Simulation summary

Formula  Space group  System  Theory  Result
InGaAlP3  P3m1  Pb substituting for In, 1 in 4  PBEsol  unit cell dimension a 3.962 Å; lattice constant c 9.829 Å; average distance from the dopant site to its 4 nearest neighbors 2.646 Å; change in average atomic volume 1.647 %
ordered Cd0.5Zn0.5Te  P3m1  (11-20) slab, 4.5 Å thick  PBE  mean NN distance 2.641 Å; geometric slab thickness excluding atomic radii 2.915 Å; closest atom–atom distance 2.593 Å
Ag (elemental silver)  Fm-3m  (001) slab, 4.1 Å thick  PBEsol  DOS within ~0.2 eV of EF 0.321 states/eV per atom
WTa2  Fmmm  (010) slab, 11.5 Å thick  PBEsol  DOS within ~0.2 eV of EF 0.993 states/eV per atom